r²SCAN+rVV10 gives a (0001) slab of SnS2 (tin sulfide) (space group P-3m1) (1T polytype, sulfur-terminated on both sides, 17.9 Å slab relaxed in a 1×1 cell, cut across a 3.03 Å interplanar gap) (remark: may be a surface state) an ionization potential (IP) of the highest occupied state of 7.10 eV.
r²SCAN gives a (10-11) slab of LiTaO3 (lithium tantalum oxide) (space group R3c) (stepped LiNbO3-type slab, thickness 16.9 Å, lateral cell 5.47 × 9.09 Å with 86° between the cell vectors) (remark: may depend on the slab's thickness; the slab may have begun to change phase, so it may depend on the thickness; may be a surface state) a depth of the highest occupied level below the vacuum level, smaller of 2 distinct values of 5.11 eV and a larger of the 2 distinct ionization energies of 6.83 eV.